Simulation summary

DFT-HSE06 predicts that Zr on Zn's site in ZnInGaO4 (R3m) (with the pure elements as reservoirs) (remark: a hybrid suits this metal reservoir poorly; not checked against measurements) has a formation energy with Fermi level in mid gap of -6.52 eV, a most stable charge with Fermi level in mid gap of 2 e and a formation energy with Fermi level at valence band top (charge +2) of -9.56 eV.
binary-encounter-Bethe (BEB) theory on Hartree-Fock orbitals with an ωB97M-V threshold predicts that gaseous SiCl3(NEt2) (name: trichloro(diethylamino)silane) (remark: not checked against measurements) has a total electron-impact ionization cross section at 70 eV of 23.6 Å², a total electron-impact ionization cross section at 100 eV of 23.0 Å², a total electron-impact ionization cross section at 200 eV of 18.1 Å², a total electron-impact ionization cross section at 500 eV of 10.5 Å² and a total electron-impact ionization cross section at 1000 eV of 6.37 Å².
rev-vdW-DF2 gives S_ad on CoSi(100) (mixed Co/Si termination) (sulfur in the energetically favored site, area density 1.3 nm⁻²) a largest displacement of a host atom of 0.24 Å and a strain energy of the host lattice of 0.30 eV.
transition-state theory on r2SCAN+rVV10 predicts that the reaction O-[C5H13O2Si]* + RuCp2 → O-Ru(C5H5)* + [C5H13O2Si]C5H5 (RuCp2 = bis(cyclopentadienyl)ruthenium) at a full inhibitor layer of trimethoxy(propyl)silane (bound by Si(nPr)(OMe)3 + H* → SiC5H13O2* + CH4O; 2.8 per nm²), less one molecule per cell, on amorphous SiO2 with 4.1 OH per 100 Å² of surface (surface cell area 1.45 nm², p = 10 Pa) (remark: not checked against measurements; a higher saddle may lie on the way; from a constrained structure, not a true saddle; one patch of a glass that a learned potential made; the slab has a lower form; with estimated vibrations) has a log10 of the prefactor of the reaction from the adsorbed state in s⁻¹ (250 °C) of 11.6 and a log10 of the rate constant of the reaction from the adsorbed state in s⁻¹ (250 °C) of -24.4.
DFT-HSE06 predicts that Pt on Si's site in diamond cubic Si (Fd-3m) has a highest stable charge of 1 e and a lowest stable charge of -1 e.
ωB97M-V//ωB97X-D3(BJ) gives the gas-phase dissociation PH(tBu)⁻ → PH + tBu⁻ (remark: not checked against measurements) a dissociation energy at 0 K of 3.85 eV.
ωB97X-D3(BJ) gives gaseous InMe3(C2H4)⁺ (doublet, cation of: (ethylene)trimethylindium) a Hirshfeld charge on the In atom of 0.66 e, a least positive Hirshfeld charge on one methyl ligand of -0.06 e, a most positive Hirshfeld charge on one methyl ligand of 0.20 e, a Hirshfeld charge on the ethylene ligand of 0.26 e, a Hirshfeld spin population on the In atom of 0.13 and a lowest Hirshfeld spin population on one methyl ligand of 0.04.
RPBE//rev-vdW-DF2 predicts that N2H4(ads) on Cl-precovered Ru(0001) with an Cl areal density of 6.9 × 10^14 cm⁻² (slab cell with a surface area of 1.02 nm²) (remark: the same calculation in rev-vdW-DF2 missed its lab check on clean surfaces) has an adsorption energy (negative if bound) of -0.59 eV and a change in adsorption energy from the clean surface (positive if weaker) of 0.20 eV.
DFT-r2SCAN gives C_{i}-C_{Si} in 4H-silicon carbide (4H polytype, charge +2, Cs symmetry, local vibrational mode: the highest of 5, shared by the defect's C and C) a share of the mode's kinetic energy (on the other of the defect's two C) of 0.49, a share of the mode's kinetic energy (on one of the defect's two C) of 0.48 and an angle of the motion from the c axis (for the other of the defect's two C) of 55 degrees.
r2SCAN+rVV10 predicts that the band of the Hf-O stretch of OH bonded to Hf (mixed with the torsion of OH bonded to Hf; one mode per cell) at the reacting site before the step O-H* + SiMe3(NMe2) → O-SiMe3* + HNMe2 on hydroxylated m-HfO2(-111) (2.3 terminal OH and 2.3 μ-OH per nm²) (1.3 nm² per periodic cell) (remark: not checked against measurements) has an infrared intensity (per cell, field normal to the surface) of 3.7 km/mol.
PBE0-D3(BJ)//ωB97X-D3(BJ) gives the SiH2(OH)⁺ + H + 2e⁻ channel in electron ionization of gaseous SiH3(OH) (remark: not checked against measurements) a thermochemical threshold energy at 0 K of 11.13 eV.
scalar-relativistic Hartree-Fock predicts that the Cd + Ta system (two neutral atoms in free space) (head-on approach along the lowest potential curve found, at the stated c.m. energy) (remark: not checked against measurements; lacks spin-orbit coupling, which matters here) has a distance of closest approach (at 1 eV) of 2.477 Å, a distance of closest approach (at 3 eV) of 2.194 Å, a distance of closest approach (at 10 eV) of 1.847 Å, a distance of closest approach (at 30 eV) of 1.533 Å and a distance of closest approach (at 100 eV) of 1.221 Å.
CCSD(T)//ωB97X-D3(BJ) predicts that the gas-phase dissociative ionization e⁻ + Pd(allyl)(OH) → Pd(OH)⁺ + allyl + 2 e⁻ (remark: not checked against measurements; a large triples correction) has a thermochemical threshold energy at 0 K of 12.06 eV.
harmonic transition-state theory on r2SCAN+rVV10//rev-vdW-DF2 predicts that the CCHCHCCCO* fragmentation step giving CCHCHCC* + CO* on an Mo(111) slab (remark: the same calculation in rev-vdW-DF2 missed its lab check on barriers; the barrier may be too low, as DFT didn't follow the whole path) has a log10 of the forward rate constant in s⁻¹ (200 °C) of 6.2, a log10 of the forward rate constant in s⁻¹ (300 °C) of 7.4, a log10 of the forward rate constant in s⁻¹ (400 °C) of 8.3 and a log10 of the backward rate constant in s⁻¹ (300 °C, per site at unit coverages) of 5.0.
LC-ωPBE-D3(BJ)/SMD//B3LYP-D4 with no outer waters gives the aqueous conversion of [Co(HO2)(OH)(H2O)4] (octahedral, quartet, ligand bound by 1 O, protonated at O) to [Co(HO2)(OH)(H2O)3] (trigonal bipyramidal, quartet, ligand bound by 1 O, protonated at O) (balanced by liquid water; ligand, in any protonation state: peroxide) (remark: not checked against measurements) a standard Gibbs energy change at 25 °C of -15.1 kJ/mol.
transition-state theory on optB88-vdW//r2SCAN+rVV10 predicts that the reaction O-H* + MoCl5 → O-MoCl4* + HCl at a full inhibitor layer of acetylacetone (enol) (bound by Hacac + OH* → C5H7O2* + H2O; 2.0 per nm²), less one molecule per cell, on amorphous TiO2 with 4.1 OH per 100 Å² of surface (surface cell area 1.46 nm², p = 10 Pa) (remark: not checked against measurements; one patch of a glass that a learned potential made; with estimated vibrations) has a log10 of the net rate per site in s⁻¹, ignoring competing reactions (250 °C) of 4.1, a log10 of the net rate per site in s⁻¹, ignoring competing reactions (400 °C) of 4.1 and a log10 of the net rate per site in s⁻¹, ignoring competing reactions (550 °C) of 4.0.
ωB97M-V//r2SCAN+rVV10 with a CCSD(T) cluster correction gives the reaction CH3* + H* → CH4(g) (recombinative desorption) at the two atoms of one dimer (Si-CH3 and Ge-H) on H/Si(001)-(2×1), H-covered everywhere but the reaction site (in-plane supercell area 2.36 nm²) (remark: r2SCAN+rVV10 missed its lab check on barriers; a higher saddle may lie on the way; other bonds change too; the surface rearranged as it relaxed) an activation barrier of 2.83 eV and a reverse barrier (from the adsorbed products) of 1.32 eV.
ωB97M-V/SMD//B3LYP-D4 gives the aqueous cleavage of the Si-Si bond of Si(AsH2)(SiH3)(OH)-SiH3 (a cluster model of silicon with arsenic) by F⁻ (3 further explicit waters, etchant at 1 mol/L, an alternative to the lowest path found, associative path) (remark: this method missed its lab check) a Gibbs energy barrier at 25 °C (largest rise from the reactants or any minimum reached first) of 68.0 kJ/mol.
DFT (LDA) predicts that a 5-layer stack of InSe in AbbA BccB CaaC AbbA BccB stacking (stacking listed bottom to top, anions in uppercase) (remark: not checked against measurements) has a valence band maximum relative to the vacuum above of -5.512 eV and a conduction band minimum relative to the vacuum above of -4.920 eV.
DD-RSH-CAM + a hydrogenic model with r2SCAN's band mass gives a Mg_{i} center in wurtzite cadmium selenide (P63mc) (remark: a lower state may be missing; spin-orbit coupling matters here, and is left out; this method missed its lab check) a transition level above valence band (+2/+1) of 2.04 eV, a transition level below conduction band (+2/+1) of 0.07 eV, a transition level above valence band (+1/0) of 2.09 eV and a transition level below conduction band (+1/0) of 0.02 eV.
DFT-r2SCAN predicts that an added Al atom in a-SiN:H (H content 20 at.%) (EF at midgap) (remark: not checked against measurements; the glass is a bond-switching model; the guest binds to a flaw of the glass in some cells) has a most stable charge state of 1 e.
TASK gives interstitial C near the interface of SiO2 on the polar faces of 4H-SiC (0.6 Å into the amorphous SiO2 from interface 2, the C face, (000-1), of 4H-SiC against SiO2, bonded to 1 C + 2 O at charge +2, bonded to 1 C + 1 H + 1 O + 1 Si at charge -2) (remark: one site in one model; one charge is only metastable; includes a wider rearrangement of the stack; the same calculation in HSE06 missed its lab check) a transition level above valence band of 4H-SiC (+1/0) of -0.12 eV and a transition level above valence band of 4H-SiC (0/-1) of 3.40 eV.
scalar-relativistic Hartree-Fock predicts that an isolated pair of neutral Li and Mn atoms (lowest electronic state found, relative to the separate atoms) (remark: not checked against measurements) has an interaction energy (2.2 Å apart) of 1.006 eV and an interaction energy (2.4 Å apart) of 0.472 eV.
rev-vdW-DF2//r2SCAN+rVV10 predicts that adsorbed PH3 on β-Si3N4(0001) with surface densities of 6.0 nm⁻² OH and 6.0 nm⁻² NH (adsorbed without dissociation, 0.67/nm²) (remark: not checked against measurements; the surface is metastable, as it has a lower form) has an adsorption energy (negative if bound) of -0.28 eV.